Computed values

Compound; Symmetry; Case; expt.; Functional; Remark; Result
Hf4TlTe5; P-6m2, #187; -; -; r2SCAN+rVV10; -; heat of formation -0.74 eV/atom
CsAsS3; Immm; -; -; r2SCAN+rVV10; -; heat of formation -0.63 eV/atom
Mg9Sb2PN3; P4/mmm; -; -; r2SCAN meta-GGA; -; "mass per unit volume 3.77 g/cm³; energy relative to competing phases 12 meV/atom; energy of cohesion 3.34 eV/atom"
AlLiC; R-3m, #166; reaction: uptake_O2; -; the RPA on a reaction (on r2SCAN's orbitals, with some energies from r2SCAN+rVV10); from its rivals; energy released by reactive uptake of O2 in the random-phase approximation 11.33 eV per molecule
W3Te2Se4; C2/m, #12; -; -; r2SCAN meta-GGA; -; atomic volume 24.8 Å³/atom
LiAl5Sb4Te2; C2; -; -; r2SCAN+rVV10; -; atomic volume 29.2 Å³/atom
VMg2S3; P-3m1, #164; neutral missing vanadium atom (Va_V); -; r2SCAN+rVV10; -; vacancy-induced change in total magnetic moment -4.44 μB
Ta2MgSrBa2O9; P-3m1, #164; -; -; r2SCAN meta-GGA; -; "shear elastic modulus 92 GPa; modulus of elasticity 229 GPa"
calcium fluoride; Pnma, #62; -; -; r2SCAN+rVV10, with faces that a learned potential relaxed and DFT didn't; -; E_form of a 5 nm particle from MLFF-relaxed slabs not re-relaxed in DFT -4.195 eV/atom
Cs4TaV2PN8; I-42d; -; -; r2SCAN+rVV10; -; atomic volume 17.6 Å³/atom
Nb2CdHgO7; Ima2, #46; ion: O, by: vacancy, directions: 1; -; a learned potential (on structures that it relaxed and DFT didn't); -; O vacancy migration barrier along the lowest-energy path (machine-learning potential) 0.30 eV
ordered TiSe1.5S0.5; R-3m, #166; -; -; r2SCAN meta-GGA; -; magnetic moment per atom 0.00 μB/atom
WLuO4; P2/c, #13; -; -; r2SCAN+U+rVV10; -; heat of formation -2.97 eV/atom
Bi3Th5; P63/mcm, #193; -; -; r2SCAN+rVV10; -; heat of formation -0.52 eV/atom
(0001)-oriented Hf2ZnSrO6 surface; R-3, #148; -; -; the study of adsorption in HSE06 (starting from r2SCAN's structures); -; HSE06-calculated fluorine adsorption energy ΔE_F 2.50 eV
Li2HfO3; Immm; -; -; HSE06 hybrid DFT; -; "calculated E_g (direct) 5.74 eV; calculated band gap in the presence of spin-orbit coupling 5.68 eV"
VCuO3; R3c, #161; -; -; r2SCAN+U; -; "maximum on-site magnetic moment 0.70 μB; magnetisation μ_0M 0.00 T; Fermi-level spin polarization magnitude 100 %"
(0 0 1)-oriented Nb2TeBr3 surface; C2/m, #12; -; -; r2SCAN+D4; -; ionisation energy 4.71 eV
In8Ag2As7Te3; Cm, #8; -; -; r2SCAN meta-GGA; -; magnetic moment per atom 0.00 μB/atom
Pd7Te; Fm-3m; -; -; r2SCAN meta-GGA; -; magnetic moment per atom 0.00 μB/atom
In6HgTe4; P-1, #2; -; -; r2SCAN+rVV10; -; "shear elastic modulus 12 GPa; modulus of elasticity 32 GPa"
Mg2AsN3; Cmc21, #36; -; -; HSE06 hybrid DFT; -; "calculated E_g (direct) 4.29 eV; calculated band gap in the presence of spin-orbit coupling 4.16 eV; mass per unit volume 3.85 g/cm³; energy relative to competing phases -87 meV/atom"
Rh4CsGe3; R-3m, #166; -; -; r2SCAN+rVV10; -; atomic volume 20.8 Å³/atom
(0 0 1)-oriented YBaSbS surface; P4/nmm, #129; -; -; r2SCAN+rVV10; -; surface energy γ 0.39 J/m^2
AgScTe2; P-3m1; -; -; r2SCAN+rVV10; -; heat of formation -0.92 eV/atom
Nb3Ra2CsO10; P4/mmm, #123; -; -; r2SCAN meta-GGA; -; heat of formation -2.98 eV/atom
(1 1 0)-oriented ordered Na0.75Li0.25Mg0.5Zn0.5F3 surface; I41/acd, #142; -; -; r2SCAN meta-GGA; -; surface energy γ 0.79 J/m^2
θ-aluminum trifluoride; -; interstitial Cl atom (Cl_i); -; the study of a defect (r2SCAN, against HSE06's band edges); -; "defect formation energy at mid-gap under the most favorable growth conditions 4.35 eV; mid-gap formation enthalpy ΔH_f of the Cl interstitial (Δμ_Cl = 0 relative to the element) 3.15 eV"
GaPtMo4N2; P2/m, #10; -; -; r2SCAN meta-GGA; -; atomic volume 12.7 Å³/atom
(0 0 1)-oriented ScCsO2 surface; P4/nmm, #129; -; -; r2SCAN+rVV10; -; ionisation energy 3.08 eV
Tl2S; P63/mmc; -; "Tl2S (R-3): cohesive energy = 2.52 eV per atom (heats of formation); Tl2S (carlinite, R-3): density = 8.39 g/cm³ (single crystal)"; r2SCAN meta-GGA; -; "mass per unit volume 7.69 g/cm³; energy relative to competing phases 10 meV/atom; energy of cohesion 2.80 eV/atom"
Mo4Na2O13; P-1, #2; -; -; r2SCAN meta-GGA; -; heat of formation -2.14 eV/atom